At the r²SCAN+rVV10 level, MgSb$_{2}$ in #71 shows a theoretical band gap of 0.0 eV.

At the DFT-r2SCAN level, Mn4Rh3Te4 in P-43m shows a largest atomic moment of 4.15 μB, a magnetisation of 0.89 T, a size of the spin polarisation at Fermi level of 79 % and a lead of parallel spins over the best other order of 64 meV per magnetic atom.

At the r²SCANh level, Al$_{23}$Y$_{11}$Ge$_{2}$N$_{36}$ in #1 shows an energy of formation of -1.6 eV/atom.

According to DFT-r2SCAN, scheelite-type WSrO$_{4}$ has a density of 6.33 g/cm³, an energy above competing phases of -118 meV/atom and a cohesive energy of 6.39 eV/atom. Experiment gives it a density of 6.35 g/cm³ (scheelite, calculated from X-ray cell).

According to r²SCAN+rVV10, RuAsP3 in P1 has a bulk modulus of 150 GPa.

At the DFT-r2SCAN level, Ag$_{3}$Mg$_{2}$La$_{3}$LiAs$_{6}$ in #146 shows a volume of 24 Å³/atom.

According to r²SCAN+rVV10, NiPd2Au2 in I4/mmm has a shear modulus of 45 GPa and a Young's modulus of 126 GPa.

According to DFT (LDA), NiPrGe$_{3}$ in #107 (remark: 4f moments left out) has a net moment of 0.0 μB/atom.

At the DFT-r2SCAN level, Bi$_{2}$O$_{3}$ in #199 (no spin) shows an energy of formation of -1.2 eV/atom. Experiment gives Bi2O3 (monoclinic, P21/c) a formation enthalpy of -574 kJ/mol (298 K).

According to DFT-r2SCAN, LiZn2VMoO8 in R3 has an energy of formation of -2.1 eV/atom.

At the DFT-HSE06 level, CdGe$_{3}$O$_{7}$ in #5 shows a volume of 12 Å³/atom.

According to r²SCAN+rVV10, ordered Hg$_{0.5}$Cd$_{0.5}$Te$_{0.5}$S$_{0.5}$ in #160 has a volume of 30 Å³/atom.

At the DFT-r2SCAN level, NbGeAs in #62 shows a density of 7.81 g/cm³, an energy above competing phases of 55 meV/atom, a cohesive energy of 4.85 eV/atom and a states at Fermi level of 0.17 per eV per atom.

According to the RPA on formation and cohesion (on r²SCAN's orbitals), Pt8Ge in I4/mmm has a formation energy by the RPA of -0.11 eV per atom and a cohesive energy by the RPA of 5.50 eV per atom.

At the r²SCAN+rVV10 level, WTl$_{2}$O$_{4}$(111) surface in #20 shows a surface energy of 0.4 J/m2.

At the DFT-r2SCAN level, the (11-21) surface of LaPd5 in P6/mmm shows a work function of 4.3 eV.